We ran r2SCAN+rVV10 on Sn3Sb2Se6 in P-3 (remark: has imaginary modes; without LO-TO splitting) and found that its top zone-centre optical mode is 211 cm-1.